First-principles data

| crystal | space group | system | functional | result |
|---|---|---|---|---|
| K3ScCl6 | R-3, No. 148 | neutral scandium-on-potassium antisite (site 1 of 2), 30-atom cell, chemical potentials of the pure elements | r²SCAN | formation energy E_f 2.08 eV |
| Cs2AlGaC4O12 | P-1, No. 2 | - | HSE12 | calculated band gap Eg 6.71 eV |
| CoPdPt2Se6 | R-3, No. 148 | - | r²SCAN | θD from the mean sound velocity 198.7 K |
| θ-CuGa2(001) slab | - | film 17.3 angstroms in thickness | WC | electronic density of states near the Fermi level (within about 0.2 eV) 0.382 states/eV per atom |
| AuSnSb | P3m1 | - | r²SCAN | electronic density of states near the Fermi level (within about 0.4 eV) 0.449 states/eV per atom |
| Mg2SeTe(11-20) slab | R-3m, No. 166 | film 12.1 angstroms in thickness | PBEsol+D4 | calculated band gap Eg 0.88 eV |
| Pd2AgCu5 | I4/mmm, No. 139 | gold incorporated on the copper sublattice (next to 2 Ag, 6 Cu and 4 Pd), 1 of 20 replaced | HISS | electronic density of states near the Fermi level (within about 0.4 eV) 0.214 states/eV per atom |
| La6SnP2Se3 | P-1, No. 2 | tellurium incorporated on the selenium sublattice (site 1 of 2), 1 of 9 replaced | GGA-PBEsol | electronic density of states near the Fermi level (within about 0.4 eV) 0.389 states/eV per atom |